First-principles data

ReLiRbBr6 (P-31c)
functional: r²SCAN+rVV10 shifted to the HSE06 gap
photon energy at which the direct absorption coefficient reaches 1 μm⁻¹: 2.97 eV
theoretical absorption edge offset above Eg: 0.12 eV
photon energy at which the direct absorption coefficient reaches 10 μm⁻¹: 3.74 eV
direct contribution to the absorption coefficient at 589 nm: 0.00 per μm
photovoltaic efficiency limit of a 0.5 μm film from direct optical transitions: 3.9 %

MgRb2BrCl3 (Immm)
functional: r²SCAN+rVV10 shifted to the HSE06 gap
photon energy at which the direct absorption coefficient reaches 1 μm⁻¹: 6.19 eV
theoretical absorption edge offset above Eg: 0.40 eV
photon energy at which the direct absorption coefficient reaches 10 μm⁻¹: 6.85 eV
direct contribution to the absorption coefficient at 589 nm: 0.00 per μm
photovoltaic efficiency limit of a 0.5 μm film from direct optical transitions: 0.0 %

MnLiKO2 (C2/m)
functional: r²SCAN+U shifted to the HSE06 gap
photon energy at which the direct absorption coefficient reaches 1 μm⁻¹: 3.43 eV
theoretical absorption edge offset above Eg: 0.14 eV
photon energy at which the direct absorption coefficient reaches 10 μm⁻¹: 5.35 eV
direct contribution to the absorption coefficient at 589 nm: 0.00 per μm
photovoltaic efficiency limit of a 0.5 μm film from direct optical transitions: 1.7 %

YPb2KBr8 (P2/m)
functional: r²SCAN+rVV10 shifted to the HSE06 gap
photon energy at which the direct absorption coefficient reaches 1 μm⁻¹: 4.12 eV
theoretical absorption edge offset above Eg: 0.21 eV
photon energy at which the direct absorption coefficient reaches 10 μm⁻¹: 4.36 eV
direct contribution to the absorption coefficient at 589 nm: 0.00 per μm
photovoltaic efficiency limit of a 0.5 μm film from direct optical transitions: 0.0 %

C15H10F5NO (Cc)
functional: r²SCAN+rVV10 shifted to the HSE06 gap
photon energy at which the direct absorption coefficient reaches 1 μm⁻¹: 4.65 eV
theoretical absorption edge offset above Eg: 0.02 eV
photon energy at which the direct absorption coefficient reaches 10 μm⁻¹: 4.71 eV
direct contribution to the absorption coefficient at 589 nm: 0.00 per μm
photovoltaic efficiency limit of a 0.5 μm film from direct optical transitions: 0.0 %

C16H20N4O4 (P-1)
functional: r²SCAN+rVV10 shifted to the HSE06 gap
photon energy at which the direct absorption coefficient reaches 1 μm⁻¹: 4.41 eV
theoretical absorption edge offset above Eg: 0.04 eV
photon energy at which the direct absorption coefficient reaches 10 μm⁻¹: 4.44 eV
direct contribution to the absorption coefficient at 589 nm: 0.00 per μm
photovoltaic efficiency limit of a 0.5 μm film from direct optical transitions: 0.0 %

Nd2CeCs3S6 (C2/m)
functional: r²SCAN+rVV10 shifted to the HSE06 gap
remark: 4f levels left out
photon energy at which the direct absorption coefficient reaches 1 μm⁻¹: 3.18 eV
theoretical absorption edge offset above Eg: 0.43 eV
photon energy at which the direct absorption coefficient reaches 10 μm⁻¹: 5.12 eV
direct contribution to the absorption coefficient at 589 nm: 0.00 per μm
photovoltaic efficiency limit of a 0.5 μm film from direct optical transitions: 3.3 %

BaSrMnS3 (Cmcm)
functional: r²SCAN+rVV10 shifted to the HSE06 gap
photon energy at which the direct absorption coefficient reaches 1 μm⁻¹: 3.37 eV
theoretical absorption edge offset above Eg: 0.59 eV
photon energy at which the direct absorption coefficient reaches 10 μm⁻¹: 3.56 eV
direct contribution to the absorption coefficient at 589 nm: 0.00 per μm
photovoltaic efficiency limit of a 0.5 μm film from direct optical transitions: 1.8 %

C6H6N4O2 (P-1)
functional: r²SCAN+rVV10 shifted to the HSE06 gap
photon energy at which the direct absorption coefficient reaches 1 μm⁻¹: 4.00 eV
theoretical absorption edge offset above Eg: 0.13 eV
photon energy at which the direct absorption coefficient reaches 10 μm⁻¹: 4.72 eV
direct contribution to the absorption coefficient at 589 nm: 0.00 per μm
photovoltaic efficiency limit of a 0.5 μm film from direct optical transitions: 0.0 %

NiMgLi2F6 (R3)
functional: r²SCAN+U shifted to the HSE06 gap
photon energy at which the direct absorption coefficient reaches 1 μm⁻¹: 6.71 eV
theoretical absorption edge offset above Eg: 0.12 eV
photon energy at which the direct absorption coefficient reaches 10 μm⁻¹: 8.21 eV
direct contribution to the absorption coefficient at 589 nm: 0.00 per μm
photovoltaic efficiency limit of a 0.5 μm film from direct optical transitions: 0.0 %

KHfON (Pca21)
functional: r²SCAN shifted to the HSE06 gap
photon energy at which the direct absorption coefficient reaches 1 μm⁻¹: 4.90 eV
theoretical absorption edge offset above Eg: 0.60 eV
photon energy at which the direct absorption coefficient reaches 10 μm⁻¹: 5.13 eV
direct contribution to the absorption coefficient at 589 nm: 0.00 per μm
photovoltaic efficiency limit of a 0.5 μm film from direct optical transitions: 0.0 %

C14H17NO (P-1)
functional: r²SCAN+rVV10 shifted to the HSE06 gap
photon energy at which the direct absorption coefficient reaches 1 μm⁻¹: 3.98 eV
theoretical absorption edge offset above Eg: 0.02 eV
photon energy at which the direct absorption coefficient reaches 10 μm⁻¹: 4.06 eV
direct contribution to the absorption coefficient at 589 nm: 0.00 per μm
photovoltaic efficiency limit of a 0.5 μm film from direct optical transitions: 0.0 %

Cr2Cs3H9 (P63/mmc)
functional: r²SCAN shifted to the HSE06 gap
photon energy at which the direct absorption coefficient reaches 1 μm⁻¹: 4.77 eV
theoretical absorption edge offset above Eg: 0.01 eV
photon energy at which the direct absorption coefficient reaches 10 μm⁻¹: 4.83 eV
direct contribution to the absorption coefficient at 589 nm: 0.00 per μm
photovoltaic efficiency limit of a 0.5 μm film from direct optical transitions: 0.0 %

BaPO3F (P21/c)
functional: r²SCAN shifted to the HSE06 gap
photon energy at which the direct absorption coefficient reaches 1 μm⁻¹: 8.12 eV
theoretical absorption edge offset above Eg: 0.80 eV
photon energy at which the direct absorption coefficient reaches 10 μm⁻¹: 8.77 eV
direct contribution to the absorption coefficient at 589 nm: 0.00 per μm
photovoltaic efficiency limit of a 0.5 μm film from direct optical transitions: 0.0 %

C8H4Cl2N2 (C2/c)
functional: r²SCAN+rVV10 shifted to the HSE06 gap
photon energy at which the direct absorption coefficient reaches 1 μm⁻¹: 3.52 eV
theoretical absorption edge offset above Eg: 0.12 eV
photon energy at which the direct absorption coefficient reaches 10 μm⁻¹: 3.72 eV
direct contribution to the absorption coefficient at 589 nm: 0.00 per μm
photovoltaic efficiency limit of a 0.5 μm film from direct optical transitions: 1.1 %

TlSbH2F8 (C2/m)
functional: r²SCAN+rVV10 shifted to the HSE06 gap
photon energy at which the direct absorption coefficient reaches 1 μm⁻¹: 6.00 eV
theoretical absorption edge offset above Eg: 0.45 eV
photon energy at which the direct absorption coefficient reaches 10 μm⁻¹: 6.20 eV
direct contribution to the absorption coefficient at 589 nm: 0.00 per μm
photovoltaic efficiency limit of a 0.5 μm film from direct optical transitions: 0.0 %

C4H8Cl3MnN (Cmc21)
functional: r²SCAN+rVV10 shifted to the HSE06 gap
photon energy at which the direct absorption coefficient reaches 1 μm⁻¹: 5.37 eV
theoretical absorption edge offset above Eg: 0.01 eV
photon energy at which the direct absorption coefficient reaches 10 μm⁻¹: 5.53 eV
direct contribution to the absorption coefficient at 589 nm: 0.00 per μm
photovoltaic efficiency limit of a 0.5 μm film from direct optical transitions: 0.0 %

Sr5O13P3 (P63/m)
functional: r²SCAN shifted to the HSE06 gap
photon energy at which the direct absorption coefficient reaches 1 μm⁻¹: 3.36 eV
theoretical absorption edge offset above Eg: 0.09 eV
photon energy at which the direct absorption coefficient reaches 10 μm⁻¹: 9.09 eV
direct contribution to the absorption coefficient at 589 nm: 0.00 per μm
photovoltaic efficiency limit of a 0.5 μm film from direct optical transitions: 1.8 %

CaB2F8 (C2/c)
functional: r²SCAN shifted to the HSE06 gap
photon energy at which the direct absorption coefficient reaches 1 μm⁻¹: 11.21 eV
theoretical absorption edge offset above Eg: 0.56 eV
photon energy at which the direct absorption coefficient reaches 10 μm⁻¹: 11.63 eV
direct contribution to the absorption coefficient at 589 nm: 0.00 per μm
photovoltaic efficiency limit of a 0.5 μm film from direct optical transitions: 0.0 %

InKSi2O6 (C2/c)
functional: r²SCAN shifted to the HSE06 gap
photon energy at which the direct absorption coefficient reaches 1 μm⁻¹: 5.67 eV
theoretical absorption edge offset above Eg: 0.17 eV
photon energy at which the direct absorption coefficient reaches 10 μm⁻¹: 7.06 eV
direct contribution to the absorption coefficient at 589 nm: 0.00 per μm
photovoltaic efficiency limit of a 0.5 μm film from direct optical transitions: 0.0 %

C10H18N4O3 (Cmcm)
functional: r²SCAN+rVV10 shifted to the HSE06 gap
photon energy at which the direct absorption coefficient reaches 1 μm⁻¹: 3.88 eV
theoretical absorption edge offset above Eg: 0.02 eV
photon energy at which the direct absorption coefficient reaches 10 μm⁻¹: 4.31 eV
direct contribution to the absorption coefficient at 589 nm: 0.00 per μm
photovoltaic efficiency limit of a 0.5 μm film from direct optical transitions: 0.1 %

LiRbBr2 (Cmcm)
functional: r²SCAN+rVV10 shifted to the HSE06 gap
photon energy at which the direct absorption coefficient reaches 1 μm⁻¹: 5.76 eV
theoretical absorption edge offset above Eg: 0.19 eV
photon energy at which the direct absorption coefficient reaches 10 μm⁻¹: 6.72 eV
direct contribution to the absorption coefficient at 589 nm: 0.00 per μm
photovoltaic efficiency limit of a 0.5 μm film from direct optical transitions: 0.0 %

KLiMoO4·H2O (Pbca)
functional: r²SCAN shifted to the HSE06 gap
photon energy at which the direct absorption coefficient reaches 1 μm⁻¹: 6.13 eV
theoretical absorption edge offset above Eg: 0.05 eV
photon energy at which the direct absorption coefficient reaches 10 μm⁻¹: 6.19 eV
direct contribution to the absorption coefficient at 589 nm: 0.00 per μm
photovoltaic efficiency limit of a 0.5 μm film from direct optical transitions: 0.0 %

C6H7NO2 (P-1)
functional: r²SCAN+rVV10 shifted to the HSE06 gap
photon energy at which the direct absorption coefficient reaches 1 μm⁻¹: 5.34 eV
theoretical absorption edge offset above Eg: 0.30 eV
photon energy at which the direct absorption coefficient reaches 10 μm⁻¹: 5.50 eV
direct contribution to the absorption coefficient at 589 nm: 0.00 per μm
photovoltaic efficiency limit of a 0.5 μm film from direct optical transitions: 0.0 %

CrK2H5 (P4/mmm)
functional: r²SCAN shifted to the HSE06 gap
photon energy at which the direct absorption coefficient reaches 1 μm⁻¹: 4.61 eV
theoretical absorption edge offset above Eg: 0.46 eV
photon energy at which the direct absorption coefficient reaches 10 μm⁻¹: 5.40 eV
direct contribution to the absorption coefficient at 589 nm: 0.00 per μm
photovoltaic efficiency limit of a 0.5 μm film from direct optical transitions: 0.0 %

C19H14N2 (P-1)
functional: r²SCAN+rVV10 shifted to the HSE06 gap
photon energy at which the direct absorption coefficient reaches 1 μm⁻¹: 3.48 eV
theoretical absorption edge offset above Eg: 0.07 eV
photon energy at which the direct absorption coefficient reaches 10 μm⁻¹: 3.83 eV
direct contribution to the absorption coefficient at 589 nm: 0.00 per μm
photovoltaic efficiency limit of a 0.5 μm film from direct optical transitions: 1.3 %

Ca2B5O9Cl·H2O (Cc)
functional: r²SCAN shifted to the HSE06 gap
photon energy at which the direct absorption coefficient reaches 1 μm⁻¹: 7.92 eV
theoretical absorption edge offset above Eg: 0.71 eV
photon energy at which the direct absorption coefficient reaches 10 μm⁻¹: 8.49 eV
direct contribution to the absorption coefficient at 589 nm: 0.00 per μm
photovoltaic efficiency limit of a 0.5 μm film from direct optical transitions: 0.0 %

PdCdTeO6 (P-31c)
functional: r²SCAN shifted to the HSE06 gap
photon energy at which the direct absorption coefficient reaches 1 μm⁻¹: 3.41 eV
theoretical absorption edge offset above Eg: 0.07 eV
photon energy at which the direct absorption coefficient reaches 10 μm⁻¹: 3.60 eV
direct contribution to the absorption coefficient at 589 nm: 0.00 per μm
photovoltaic efficiency limit of a 0.5 μm film from direct optical transitions: 1.6 %

GaAlF6 (R-3)
functional: r²SCAN shifted to the HSE06 gap
photon energy at which the direct absorption coefficient reaches 1 μm⁻¹: 9.27 eV
theoretical absorption edge offset above Eg: 0.34 eV
photon energy at which the direct absorption coefficient reaches 10 μm⁻¹: 9.61 eV
direct contribution to the absorption coefficient at 589 nm: 0.00 per μm
photovoltaic efficiency limit of a 0.5 μm film from direct optical transitions: 0.0 %

C5H6OS (P212121)
functional: r²SCAN+rVV10 shifted to the HSE06 gap
photon energy at which the direct absorption coefficient reaches 1 μm⁻¹: 4.56 eV
theoretical absorption edge offset above Eg: 0.05 eV
photon energy at which the direct absorption coefficient reaches 10 μm⁻¹: 4.60 eV
direct contribution to the absorption coefficient at 589 nm: 0.00 per μm
photovoltaic efficiency limit of a 0.5 μm film from direct optical transitions: 0.0 %

Cs2IF (P4/nmm)
functional: r²SCAN+rVV10 shifted to the HSE06 gap
photon energy at which the direct absorption coefficient reaches 1 μm⁻¹: 5.20 eV
theoretical absorption edge offset above Eg: 0.04 eV
photon energy at which the direct absorption coefficient reaches 10 μm⁻¹: 5.54 eV
direct contribution to the absorption coefficient at 589 nm: 0.00 per μm
photovoltaic efficiency limit of a 0.5 μm film from direct optical transitions: 0.0 %

Ta2Sr6O11 (P1)
functional: r²SCAN shifted to the HSE06 gap
photon energy at which the direct absorption coefficient reaches 1 μm⁻¹: 5.64 eV
theoretical absorption edge offset above Eg: 0.41 eV
photon energy at which the direct absorption coefficient reaches 10 μm⁻¹: 6.03 eV
direct contribution to the absorption coefficient at 589 nm: 0.00 per μm
photovoltaic efficiency limit of a 0.5 μm film from direct optical transitions: 0.0 %